Relaxed structures from a DFT study of Au on Ge's site at the Lomer edge dislocation in Ge (Fd-3m)

They can include metastable forms and reference structures, such as a clean host or a free molecule. Learned potentials proposed many of the starting structures, and made any amorphous part.

The defect in the dipole's cell (AuGe559, charge +1), relaxed in r2SCAN:
560
Lattice="19.962 -20.1924 -2.0262 19.9653 20.1924 1.9898 0 0 16.0607" pbc="T T T"
Ge 20.051 -18.035 -0.017
Ge 22.154 -16.59 -0.02
Ge 18.174 -16.547 -0.017
Ge 20.494 -12.266 -0.018
Ge 24.504 -12.269 -0.023
Ge 16.595 -12.204 -0.014
Ge 12.666 -12.08 -0.011
Ge 10.649 -10.762 -0.008
Ge 14.671 -10.756 -0.012
Ge 18.567 -10.784 -0.015
Ge 22.503 -10.815 -0.02
Ge 26.572 -10.847 -0.025
Ge 8.647 -6.776 -0.006
Ge 12.649 -6.766 -0.009
Ge 16.539 -6.577 0.001
Ge 20.406 -6.474 -0.014
Ge 24.444 -6.448 -0.022
Ge 28.583 -6.326 -0.036
Ge 32.67 -6.31 -0.032
Ge 10.646 -5.477 -0.008
Ge 6.781 -5.269 -0.006
Ge 14.514 -5.256 -0.008
Ge 18.383 -5.014 0.002
Ge 22.351 -5.022 -0.014
Ge 26.436 -4.979 -0.037
Ge 34.824 -4.956 -0.032
Ge 30.623 -4.781 -0.031
Ge 9.397 -1.315 -0.009
Ge 11.89 -1.314 -0.01
Ge 5.636 -0.825 -0.003
Ge 15.653 -0.808 -0.014
Ge 1.607 -0.748 -0.001
Ge 19.701 -0.717 -0.017
Ge 23.748 -0.704 0.007
Ge 37.498 -0.691 -0.034
Ge 27.85 -0.559 -0.022
Ge 33.396 -0.551 -0.031
Ge 19.687 -19.443 1.991
Ge 22.337 -15.155 1.988
Ge 18.36 -15.129 1.991
Ge 20.398 -13.695 1.989
Ge 24.426 -13.736 1.985
Ge 16.525 -13.576 1.994
Ge 10.648 -9.425 1.998
Ge 14.672 -9.414 1.995
Ge 18.569 -9.389 1.993
Ge 22.508 -9.361 1.986
Ge 26.579 -9.343 1.983
Ge 30.616 -9.34 1.979
Ge 8.63 -8.108 2.002
Ge 12.662 -8.099 1.996
Ge 16.6 -7.966 1.996
Ge 20.498 -7.909 1.991
Ge 24.512 -7.916 1.986
Ge 28.596 -7.834 1.979
Ge 10.647 -4.175 1.999
Ge 6.869 -3.907 2.001
Ge 14.428 -3.894 1.998
Ge 18.202 -3.572 2.023
Ge 22.203 -3.574 1.993
Ge 26.334 -3.535 1.964
Ge 34.958 -3.494 1.977
Ge 30.632 -3.246 1.975
Ge 8.872 -2.604 1.998
Ge 12.419 -2.598 2
Ge 5.191 -2.221 2.005
Ge 16.099 -2.197 1.998
Ge 24.176 -2.152 1.99
Ge 20.115 -2.077 2.019
Ge 37.153 -2.109 1.973
Ge 28.281 -1.984 1.979
Ge 32.99 -1.969 1.976
Ge 8.272 1.97 2.002
Ge 13 1.977 1.994
Ge 4.106 2.111 2.007
Ge 17.165 2.146 1.987
Ge 21.121 2.154 2.048
Ge 25.17 2.192 2.005
Ge 36.068 2.224 1.975
Ge 28.847 2.599 1.982
Ge 32.393 2.61 1.978
Ge 10.635 3.242 1.998
Ge 6.302 3.495 2.002
Ge 14.965 3.506 1.993
Ge 19.08 3.638 1.974
Ge 23.069 3.581 2.017
Ge 26.837 3.894 1.988
Ge 34.394 3.914 1.975
Ge 30.616 4.18 1.981
Ge 8.622 7.827 2
Ge 12.669 7.828 1.995
Ge 16.743 7.929 1.99
Ge 20.762 7.916 1.992
Ge 24.662 7.973 1.989
Ge 28.6 8.105 1.983
Ge 10.647 9.334 1.997
Ge 14.678 9.35 1.994
Ge 18.751 9.368 1.992
Ge 22.691 9.394 1.989
Ge 26.591 9.42 1.987
Ge 24.735 13.58 1.986
Ge 16.833 13.739 1.994
Ge 20.861 13.698 1.991
Ge 22.898 15.132 1.989
Ge 18.921 15.158 1.991
Ge 20.051 -18.034 3.999
Ge 22.154 -16.59 3.996
Ge 18.174 -16.547 3.998
Ge 20.495 -12.266 3.997
Ge 24.504 -12.269 3.993
Ge 16.595 -12.204 4.001
Ge 12.666 -12.08 4.003
Ge 10.649 -10.762 4.005
Ge 14.672 -10.756 4.001
Ge 18.567 -10.786 3.999
Ge 22.504 -10.815 3.994
Ge 26.573 -10.846 3.991
Ge 8.645 -6.776 4.008
Ge 12.646 -6.768 4.003
Ge 16.529 -6.591 4
Ge 20.408 -6.477 3.995
Ge 24.445 -6.447 3.992
Ge 28.581 -6.322 3.989
Ge 32.669 -6.309 3.986
Ge 10.644 -5.478 4.007
Ge 6.78 -5.269 4.01
Ge 14.511 -5.259 4.003
Ge 18.371 -5.036 3.999
Ge 22.353 -5.024 3.994
Ge 26.436 -4.973 3.99
Ge 34.824 -4.956 3.984
Ge 30.623 -4.778 3.988
Ge 9.394 -1.316 4.007
Ge 11.886 -1.313 4.008
Ge 5.635 -0.824 4.013
Ge 15.634 -0.809 4.003
Ge 23.791 -0.779 3.984
Ge 1.607 -0.747 4.015
Ge 37.499 -0.691 3.981
Ge 19.667 -0.628 4.039
Ge 27.887 -0.573 3.988
Ge 33.399 -0.552 3.984
Ge 7.863 0.553 4.011
Ge 13.405 0.566 4.005
Ge 3.761 0.694 4.015
Ge 17.49 0.74 4.007
Au 21.775 0.673 4.001
Ge 25.652 0.755 3.989
Ge 35.625 0.826 3.982
Ge 29.394 1.308 3.985
Ge 31.879 1.325 3.987
Ge 10.64 4.777 4.006
Ge 6.435 4.958 4.01
Ge 14.841 4.966 4.003
Ge 22.894 5.043 3.992
Ge 18.89 5.054 3.992
Ge 26.752 5.262 3.99
Ge 34.48 5.273 3.986
Ge 30.618 5.482 3.988
Ge 8.591 6.309 4.008
Ge 12.688 6.312 4.005
Ge 16.809 6.469 4
Ge 20.854 6.482 3.997
Ge 24.735 6.596 3.995
Ge 28.616 6.772 3.991
Ge 32.615 6.781 3.986
Ge 18.754 10.821 3.999
Ge 22.692 10.791 3.995
Ge 26.589 10.762 3.993
Ge 14.684 10.851 4.002
Ge 24.664 12.209 3.994
Ge 16.754 12.272 4.001
Ge 20.763 12.27 3.998
Ge 12.675 12.367 4.004
Ge 23.084 16.55 3.997
Ge 19.105 16.592 4
Ge 21.207 18.037 3.997
Ge 21.065 2.123 5.949
Ge 23.04 3.541 5.948
Ge 19.685 -19.443 6.007
Ge 22.336 -15.155 6.004
Ge 18.359 -15.129 6.006
Ge 20.397 -13.695 6.004
Ge 24.425 -13.736 6.001
Ge 16.524 -13.575 6.009
Ge 10.648 -9.426 6.012
Ge 14.672 -9.415 6.008
Ge 18.569 -9.389 6.006
Ge 22.508 -9.362 6.001
Ge 26.578 -9.343 5.999
Ge 30.616 -9.339 5.997
Ge 8.631 -8.109 6.016
Ge 12.663 -8.1 6.01
Ge 16.6 -7.967 6.006
Ge 20.498 -7.909 6.002
Ge 24.511 -7.915 6
Ge 28.596 -7.833 5.999
Ge 10.643 -4.177 6.014
Ge 6.867 -3.908 6.017
Ge 14.421 -3.9 6.01
Ge 18.181 -3.597 5.985
Ge 22.198 -3.582 5.997
Ge 26.326 -3.533 6.013
Ge 34.957 -3.493 5.992
Ge 30.63 -3.245 5.999
Ge 8.87 -2.604 6.015
Ge 12.416 -2.6 6.016
Ge 5.191 -2.222 6.021
Ge 16.092 -2.202 6.009
Ge 24.167 -2.151 5.988
Ge 20.093 -2.117 6.007
Ge 37.152 -2.109 5.989
Ge 28.277 -1.985 5.999
Ge 32.988 -1.969 5.992
Ge 8.271 1.97 6.018
Ge 12.994 1.976 6.014
Ge 4.106 2.112 6.022
Ge 17.144 2.142 6.018
Ge 25.163 2.182 5.972
Ge 36.067 2.224 5.991
Ge 28.841 2.597 5.988
Ge 32.389 2.611 5.998
Ge 10.632 3.243 6.016
Ge 6.301 3.496 6.018
Ge 14.954 3.509 6.016
Ge 19.05 3.641 6.016
Ge 26.827 3.889 5.99
Ge 34.392 3.913 5.994
Ge 30.61 4.177 5.994
Ge 8.622 7.828 6.016
Ge 12.669 7.829 6.013
Ge 16.742 7.929 6.009
Ge 20.761 7.916 6
Ge 24.661 7.973 5.997
Ge 28.6 8.105 5.997
Ge 10.647 9.335 6.015
Ge 14.677 9.351 6.011
Ge 18.751 9.368 6.007
Ge 22.691 9.394 6.002
Ge 26.591 9.419 6
Ge 24.734 13.581 6.001
Ge 16.832 13.739 6.009
Ge 20.86 13.698 6.006
Ge 22.898 15.132 6.005
Ge 18.921 15.159 6.007
Ge 20.05 -18.034 8.014
Ge 22.154 -16.589 8.011
Ge 18.173 -16.546 8.014
Ge 20.494 -12.266 8.012
Ge 24.503 -12.268 8.008
Ge 16.595 -12.204 8.016
Ge 12.665 -12.081 8.017
Ge 10.647 -10.764 8.018
Ge 14.671 -10.757 8.015
Ge 18.567 -10.784 8.014
Ge 22.503 -10.815 8.009
Ge 26.572 -10.846 8.007
Ge 8.643 -6.779 8.024
Ge 12.645 -6.771 8.018
Ge 16.53 -6.588 8.006
Ge 20.404 -6.478 8.006
Ge 24.442 -6.449 8.008
Ge 28.58 -6.324 8.013
Ge 32.668 -6.308 8.003
Ge 10.644 -5.479 8.022
Ge 6.78 -5.27 8.025
Ge 14.511 -5.259 8.019
Ge 18.375 -5.029 8.005
Ge 22.35 -5.025 8.007
Ge 26.433 -4.978 8.018
Ge 34.823 -4.956 8
Ge 30.622 -4.779 8.005
Ge 9.394 -1.315 8.023
Ge 11.886 -1.313 8.024
Ge 5.635 -0.824 8.028
Ge 15.645 -0.811 8.018
Ge 1.606 -0.747 8.031
Ge 19.685 -0.74 8.025
Ge 23.745 -0.714 7.976
Ge 37.496 -0.69 7.997
Ge 27.847 -0.56 8
Ge 33.394 -0.551 8
Ge 7.863 0.553 8.026
Ge 13.414 0.558 8.02
Ge 3.76 0.694 8.03
Ge 17.523 0.705 8.012
Ge 21.579 0.741 7.979
Ge 25.614 0.812 8
Ge 35.622 0.827 7.998
Ge 29.371 1.315 8
Ge 31.863 1.317 8.002
Ge 10.639 4.778 8.024
Ge 6.435 4.959 8.026
Ge 14.839 4.966 8.024
Ge 22.867 5.009 7.982
Ge 18.889 5.059 8.027
Ge 26.746 5.255 7.996
Ge 34.478 5.274 8.002
Ge 30.614 5.48 8.001
Ge 8.591 6.31 8.025
Ge 12.687 6.313 8.023
Ge 16.803 6.471 8.022
Ge 20.853 6.482 8.005
Ge 24.718 6.572 7.984
Ge 28.61 6.769 8.001
Ge 32.612 6.78 7.999
Ge 18.754 10.821 8.014
Ge 22.691 10.79 8.008
Ge 26.588 10.761 8.006
Ge 14.684 10.852 8.019
Ge 24.664 12.209 8.009
Ge 16.754 12.273 8.017
Ge 20.763 12.271 8.013
Ge 12.675 12.368 8.021
Ge 23.083 16.55 8.013
Ge 19.104 16.593 8.015
Ge 21.207 18.037 8.013
Ge 19.686 -19.443 10.021
Ge 22.336 -15.155 10.019
Ge 18.359 -15.128 10.022
Ge 20.397 -13.693 10.02
Ge 24.425 -13.736 10.016
Ge 16.524 -13.574 10.024
Ge 10.646 -9.429 10.027
Ge 14.672 -9.413 10.02
Ge 18.568 -9.387 10.02
Ge 22.506 -9.362 10.016
Ge 26.577 -9.342 10.015
Ge 30.615 -9.34 10.015
Ge 8.626 -8.116 10.029
Ge 12.662 -8.1 10.026
Ge 16.601 -7.961 10.019
Ge 20.497 -7.907 10.018
Ge 24.508 -7.916 10.016
Ge 28.595 -7.834 10.018
Ge 10.641 -4.177 10.029
Ge 6.867 -3.908 10.032
Ge 14.42 -3.9 10.027
Ge 18.172 -3.629 10.019
Ge 22.166 -3.596 10.016
Ge 26.283 -3.498 10.01
Ge 34.954 -3.493 10.007
Ge 30.619 -3.24 10.01
Ge 8.869 -2.603 10.03
Ge 12.415 -2.602 10.03
Ge 5.19 -2.222 10.036
Ge 16.096 -2.211 10.025
Ge 20.059 -2.153 10.032
Ge 24.082 -2.109 10.01
Ge 37.15 -2.109 10.004
Ge 28.251 -1.97 10.012
Ge 32.984 -1.967 10.007
Ge 8.273 1.97 10.034
Ge 13.009 1.972 10.028
Ge 4.106 2.112 10.038
Ge 17.178 2.115 10.023
Ge 21.197 2.157 10.006
Ge 25.165 2.21 10.008
Ge 36.066 2.225 10.006
Ge 28.844 2.604 10.007
Ge 32.387 2.606 10.01
Ge 10.639 3.24 10.03
Ge 6.302 3.496 10.033
Ge 14.979 3.497 10.027
Ge 19.093 3.605 10.018
Ge 23.085 3.623 10.012
Ge 26.837 3.902 10.01
Ge 34.389 3.911 10.008
Ge 30.615 4.181 10.01
Ge 8.621 7.828 10.032
Ge 12.668 7.829 10.031
Ge 16.742 7.93 10.028
Ge 20.762 7.914 10.016
Ge 24.65 7.955 10.001
Ge 28.597 8.101 10.009
Ge 10.646 9.335 10.032
Ge 14.676 9.353 10.029
Ge 18.75 9.367 10.021
Ge 22.692 9.391 10.014
Ge 26.584 9.408 10.006
Ge 24.733 13.579 10.016
Ge 16.832 13.74 10.025
Ge 20.861 13.698 10.021
Ge 22.898 15.132 10.02
Ge 18.921 15.158 10.022
Ge 20.05 -18.034 12.029
Ge 22.154 -16.59 12.026
Ge 18.174 -16.546 12.028
Ge 20.493 -12.265 12.028
Ge 24.502 -12.268 12.023
Ge 16.595 -12.201 12.031
Ge 12.668 -12.076 12.035
Ge 10.65 -10.761 12.038
Ge 18.567 -10.78 12.03
Ge 22.502 -10.814 12.025
Ge 26.571 -10.847 12.022
Ge 14.676 -10.747 12.034
Ge 8.641 -6.782 12.037
Ge 12.644 -6.77 12.034
Ge 16.524 -6.598 12.033
Ge 20.401 -6.481 12.027
Ge 24.437 -6.449 12.024
Ge 28.567 -6.31 12.02
Ge 32.664 -6.306 12.016
Ge 10.641 -5.482 12.035
Ge 6.779 -5.271 12.039
Ge 14.51 -5.26 12.035
Ge 18.364 -5.046 12.033
Ge 22.347 -5.028 12.028
Ge 26.41 -4.954 12.022
Ge 34.821 -4.956 12.014
Ge 30.615 -4.775 12.018
Ge 9.396 -1.314 12.037
Ge 11.889 -1.314 12.038
Ge 5.636 -0.824 12.043
Ge 15.651 -0.816 12.032
Ge 1.606 -0.747 12.045
Ge 19.69 -0.738 12.031
Ge 23.738 -0.696 12.023
Ge 37.496 -0.691 12.011
Ge 27.842 -0.555 12.02
Ge 33.394 -0.55 12.015
Ge 7.863 0.553 12.041
Ge 13.421 0.556 12.035
Ge 3.761 0.693 12.045
Ge 17.53 0.699 12.033
Ge 21.58 0.745 12.028
Ge 25.613 0.821 12.023
Ge 35.622 0.827 12.013
Ge 29.371 1.316 12.016
Ge 31.862 1.317 12.017
Ge 10.643 4.776 12.037
Ge 6.436 4.958 12.041
Ge 14.851 4.958 12.034
Ge 18.912 5.039 12.026
Ge 22.894 5.053 12.022
Ge 26.753 5.262 12.018
Ge 34.478 5.273 12.016
Ge 30.619 5.483 12.018
Ge 8.592 6.308 12.039
Ge 12.694 6.307 12.035
Ge 16.82 6.458 12.03
Ge 20.859 6.489 12.027
Ge 24.739 6.6 12.022
Ge 28.617 6.774 12.02
Ge 32.616 6.784 12.017
Ge 26.579 10.748 12.019
Ge 18.755 10.819 12.029
Ge 22.692 10.786 12.024
Ge 14.682 10.855 12.034
Ge 24.664 12.205 12.023
Ge 16.754 12.272 12.031
Ge 20.764 12.268 12.027
Ge 12.672 12.369 12.036
Ge 23.083 16.55 12.028
Ge 19.102 16.593 12.03
Ge 21.206 18.037 12.027
Ge 19.686 -19.443 14.036
Ge 22.336 -15.155 14.034
Ge 18.359 -15.128 14.037
Ge 20.397 -13.694 14.035
Ge 24.425 -13.736 14.031
Ge 16.525 -13.573 14.038
Ge 10.649 -9.425 14.045
Ge 14.675 -9.408 14.046
Ge 18.568 -9.386 14.04
Ge 22.506 -9.361 14.033
Ge 26.577 -9.343 14.029
Ge 30.617 -9.342 14.021
Ge 8.631 -8.108 14.047
Ge 12.663 -8.097 14.044
Ge 16.604 -7.956 14.05
Ge 20.497 -7.906 14.038
Ge 24.509 -7.916 14.032
Ge 28.596 -7.836 14.021
Ge 10.643 -4.179 14.043
Ge 6.868 -3.909 14.046
Ge 14.423 -3.899 14.043
Ge 18.179 -3.621 14.04
Ge 22.168 -3.592 14.035
Ge 26.285 -3.497 14.031
Ge 34.955 -3.493 14.022
Ge 30.62 -3.24 14.025
Ge 8.87 -2.604 14.044
Ge 12.416 -2.603 14.044
Ge 16.099 -2.209 14.042
Ge 20.064 -2.144 14.043
Ge 24.084 -2.105 14.041
Ge 37.151 -2.109 14.018
Ge 28.253 -1.969 14.029
Ge 32.984 -1.967 14.022
Ge 8.274 1.97 14.048
Ge 13.011 1.972 14.041
Ge 17.183 2.118 14.038
Ge 21.205 2.165 14.034
Ge 25.166 2.213 14.034
Ge 36.067 2.225 14.021
Ge 28.846 2.604 14.025
Ge 32.388 2.606 14.025
Ge 10.641 3.24 14.044
Ge 6.303 3.495 14.048
Ge 14.982 3.498 14.043
Ge 19.098 3.608 14.038
Ge 23.092 3.634 14.04
Ge 26.841 3.903 14.029
Ge 34.39 3.912 14.023
Ge 30.617 4.181 14.026
Ge 8.622 7.827 14.046
Ge 12.671 7.826 14.041
Ge 16.743 7.929 14.032
Ge 20.762 7.916 14.035
Ge 24.657 7.963 14.037
Ge 28.599 8.103 14.028
Ge 10.65 9.33 14.043
Ge 14.678 9.35 14.036
Ge 18.751 9.368 14.037
Ge 22.694 9.393 14.035
Ge 26.59 9.415 14.036
Ge 24.733 13.578 14.031
Ge 16.831 13.739 14.039
Ge 20.86 13.697 14.036
Ge 22.898 15.131 14.034
Ge 18.92 15.158 14.036
Ge 5.191 -2.223 14.05
Ge 4.106 2.112 14.052
Ge 25.619 0.817 16.044
Ge 35.623 0.827 16.027
Ge 29.375 1.315 16.033
Ge 31.866 1.318 16.033
Ge 14.844 4.965 16.045
Ge 18.895 5.06 16.027
Ge 26.751 5.258 16.04
Ge 34.48 5.275 16.029
Ge 30.617 5.482 16.033
Ge 12.69 6.31 16.048
Ge 16.809 6.47 16.038
Ge 20.858 6.487 16.046
Ge 28.615 6.773 16.038
Ge 32.615 6.783 16.031
Ge 18.754 10.821 16.045
Ge 22.692 10.79 16.042
Ge 26.588 10.761 16.04
Ge 14.685 10.85 16.046
Ge 24.664 12.208 16.039
Ge 16.754 12.272 16.046
Ge 20.763 12.27 16.042
Ge 12.675 12.366 16.047
Ge 23.084 16.549 16.042
Ge 19.103 16.592 16.045
Ge 21.207 18.037 16.042
Ge 7.864 0.552 16.056
Ge 13.419 0.558 16.05
Ge 3.761 0.693 16.06
Ge 17.53 0.71 16.054
Ge 21.592 0.773 16.081
Ge 10.641 4.777 16.051
Ge 6.435 4.958 16.056
Ge 22.883 5.032 16.056
Ge 8.591 6.309 16.053
Ge 24.732 6.589 16.054
